Simulation summary

Q: What does r2SCAN molecular dynamics give for a recoiling Hf atom in HfO2 (baddeleyite-type P2_1/c (a < b < c, β = 99°), 7-fold coordinated by O, 192 atoms, T = 0 K, PKA direction [0.39 -0.19 -1], 57° from the direction toward a bonded neighbour, passing 1.2 Å from the O atom 3.5 Å ahead, one run at E_PKA = 42.8 eV) (remark: may be off, as a trajectory didn't conserve energy well)?
A: The potential energy over the perfect crystal's (at 9.58 fs) is 3.30 eV, the potential energy over the perfect crystal's (at 12.94 fs) is 4.50 eV, the potential energy over the perfect crystal's (at 18.12 fs) is 5.44 eV, the potential energy over the perfect crystal's (at 27.06 fs) is 6.20 eV, the potential energy over the perfect crystal's (at 41.68 fs) is 13.86 eV and the potential energy over the perfect crystal's (at 60.88 fs) is 25.12 eV.

Q: What does HSE06 give for the point defect Mn(Si) in 3C-SiC (3C polytype, charge -2, spin 5/2, about Td symmetry, nucleus: C with 4 Si at 1.88 to 1.89 Å, 5.66 Å from the atom with the most spin, mean of 4 alike)?
A: The principal ¹³C hyperfine value (smallest in size) is 0.35 MHz, the principal ¹³C hyperfine value (middle in size) is 0.35 MHz, the principal ¹³C hyperfine value (largest in size) is 0.61 MHz and the core-polarization part of the isotropic ¹³C hyperfine coupling is 0.01 MHz.

Q: What does HSE06 give for a vacant N site near the interface of Si3N4 on both polar faces of GaN (1.4 Å from the Si3N4/Ga-face GaN(0001) interface (interface 1), on the GaN side) (remark: one site in one model; the defect moves or rebonds away from this site; this method missed its lab check)?
A: The transition level above valence band of GaN (+1/-1) is 2.60 eV.

Q: What does r2SCAN give for Pt at the Σ13 (510)[001] symmetric tilt grain boundary in bcc Mo (one solute atom per 0.76 nm²) (remark: only its sign was checked against measurements)?
A: The Rice-Wang change in the work of separation per solute atom (negative if embrittling) (solute at its most stable site on either fracture surface) is -1.08 eV and the change in the work of separation per area (solute at its most stable site on either fracture surface) is -0.23 J/m².